Calculated properties

We ran r²SCAN+rVV10 shifted to the HSE06 gap on monoclinic HfSc2Cs2Se6 (C2/m) and found that its refractive index at 589 nm normal to the ab plane is 2.45, its n (E ∥ a, λ = 589 nm) is 2.80 and its b-axis refractive index at 589 nm is 2.80.

We ran r²SCAN shifted to the HSE06 gap on orthorhombic Au2BaGeS4 (C222_1) and found that its n (E ∥ a, λ = 589 nm) is 2.85, its b-axis refractive index at 589 nm is 2.64 and its nc(589 nm) is 2.92.

When tetragonal CaTlRb2Cl5 (P4/mmm) is calculated with r²SCAN+rVV10 shifted to the HSE06 gap, the ordinary refractive index at 589 nm is 1.69 and the nc(589 nm) is 1.71.

We ran r²SCAN+rVV10 shifted to the HSE06 gap on triclinic (2,2'-bipyridine)tetrachloroplatinum(IV) (PtC10N2H8Cl4) (P-1) and found that its index of refraction at 589 nm along a principal axis tilted 41° from b is 1.73, its RI at 589 nm (vibration direction 34° from a) is 2.01 and its RI at 589 nm (9° from the c axis) is 2.09.

When orthorhombic CuLaBaTeS2 (Cmcm) is calculated with r²SCAN+rVV10 shifted to the HSE06 gap, the n (E ∥ a, λ = 589 nm) is 2.75, the b-axis refractive index at 589 nm is 2.63 and the nc(589 nm) is 2.73.

We ran r²SCAN shifted to the HSE06 gap on Bi4MnS7 (C2/m) and found that its RI at 589 nm (28° from the c axis) is 3.54, its RI at 589 nm (vibration direction 14° from a) is 3.99 and its b-axis refractive index at 589 nm is 4.15.

We ran r²SCAN+rVV10 shifted to the HSE06 gap on trigonal cadmium iodide (CdI2) (P-3m1) and found that its ordinary refractive index at 589 nm is 2.35 and its nc(589 nm) is 2.32. As measured, CdI2 (phase not stated) has a refractive index of 2.7 (at 600 nm).

We ran r²SCAN+rVV10 shifted to the HSE06 gap on orthorhombic Pb2RaS3 (Immm) and found that its n (E ∥ a, λ = 589 nm) is 3.28, its b-axis refractive index at 589 nm is 3.73 and its nc(589 nm) is 3.23.

When monoclinic BiTlP2S7 (P2_1/c) is calculated with r²SCAN shifted to the HSE06 gap with spin–orbit coupling, the RI at 589 nm (vibration direction 4° from a) is 2.83, the b-axis refractive index at 589 nm is 2.86 and the refractive index at 589 nm nearly normal to the ab plane is 2.99.

When tetragonal Pb8TlO4Br9 (P4/n) is calculated with r²SCAN+rVV10 shifted to the HSE06 gap, the ordinary refractive index at 589 nm is 2.37 and the nc(589 nm) is 2.33.

When Cs3NpS4 (Cmmm) is calculated with r²SCAN+rVV10 shifted to the HSE06 gap, the n (E ∥ a, λ = 589 nm) is 2.38, the b-axis refractive index at 589 nm is 2.65 and the nc(589 nm) is 1.37.

When tetragonal MgTl2SiS4 (I-42m) is calculated with r²SCAN shifted to the HSE06 gap, the ordinary refractive index at 589 nm is 2.81 and the nc(589 nm) is 2.95.